First-principles data

When MnPt14Sn [P4/mmm, No. 123] is calculated with DFT (r2SCAN), the E_form is -0.21 eV per atom.
When HgPb3Sn2Te6 [C2/m, No. 12] is calculated with DFT-PBEsol, the E_form is -0.28 eV per atom.
We ran LAK on AgTi7 [Fm-3m, No. 225] (remark: doubtful: it includes the strain energy of another functional's geometry) and found that its E_form is 0.20 eV per atom.
We ran RPA@r2SCAN on K2LiNaO4Pb [Cm, No. 8] and found that its E_form is -1.46 eV per atom.
When As2Rb2SSc2 [I4/mmm, No. 139] is calculated with hybrid DFT (HSE06) (remark: doubtful: it includes the strain energy of another functional's geometry), the E_form is -1.19 eV per atom.
When MoNi4Pt4 [I4/mmm, No. 139] is calculated with hybrid DFT (HSE06), the E_form is -0.02 eV per atom.
When GeMgO3 [R-3, No. 148] (ordering with R-3 symmetry, 62% of pairs unlike) is calculated with hybrid DFT (HSE06), the E_form is -2.08 eV per atom. Experiment gives GeMgO3 (phase not stated) a formation enthalpy of -1208.3 kJ/mol (298 K).
When NiTe2 [Cmcm, No. 63] is calculated with DFT (LDA) (remark: doubtful: it includes the strain energy of another functional's geometry), the E_form is -0.15 eV per atom. Measurements on NiTe2 (P-3m1) find a formation enthalpy of -21 kcal/mol (298 K).